Computed values

Q: What does r²SCAN+U+rVV10 give for Cs2MnInCl6 [R-3m]?
A: The hole mass (in the ab plane) is 0.71 m_e.

Q: What does r2SCAN meta-GGA give for Li8N2Se [I41md, No. 109]?
A: The hole mass (in the ab plane) is 7.2 m_e and the hole mass (along c) is 4.6 m_e.

Task: estimate the r²SCAN+U+rVV10 result for K2MnVBr6 [P21/c, No. 14].
Answer: hole mass (at 4° from the normal to the ab plane) 3.7 m_e, hole mass (along b) 4.3 m_e and hole mass (at 4° from a) 4.6 m_e

Q: What does r2SCAN meta-GGA give for BaZrF6 [R-3m, No. 166]?
A: The hole mass (in the ab plane) is 2.4 m_e and the hole mass (along c) is 13 m_e.

Q: What does r²SCAN+rVV10 give for CdInBr2F [P21/m, No. 11]?
A: The hole mass (along b) is 1.3 m_e, the hole mass (at 5° from the normal to the bc plane) is 1.3 m_e and the hole mass (at 5° from c) is 4.2 m_e.

Q: What does r²SCAN+U+rVV10 give for KVCl4 [I-4, No. 82]?
A: The hole mass (in the ab plane) is 8.6 m_e and the hole mass (along c) is 5.2 m_e.

Task: estimate the r²SCAN+U result for Cs2CrP3O10 [P21/c, No. 14].
Answer: hole mass (at 2° from the normal to the ab plane) 12 m_e

Task: estimate the r²SCAN+rVV10 result for LiH4IO6·H2O [P-1, No. 2].
Answer: hole mass (at 9° from [110]) 1.8 m_e, hole mass (at 11° from [011]) 9.7 m_e and hole mass (at 7° from [1−11]) 11 m_e

Q: What does r²SCAN+U give for LiWP2O7 [P21]?
A: The hole mass (at 2° from the normal to the bc plane) is 11 m_e, the hole mass (along b) is 13 m_e and the hole mass (at 2° from c) is 26 m_e.

Task: estimate the r²SCAN+U result for Mg2MnWO6 [P21/c, No. 14].
Answer: hole mass (along b) 2.4 m_e, hole mass (at 11° from c) 18 m_e and hole mass (at 11° from the normal to the bc plane) 33 m_e

Task: estimate the r²SCAN+rVV10 result for RbAuBr6 [P-1, No. 2].
Answer: hole mass (at 17° from b) 1.5 m_e, hole mass (at 21° from the normal to the bc plane) 1.8 m_e and hole mass (at 21° from c) 4.2 m_e

Q: What does r²SCAN+rVV10 give for NaSnSbTe3 [P3m1]?
A: The hole mass (in the ab plane) is 0.51 m_e and the hole mass (along c) is 0.72 m_e.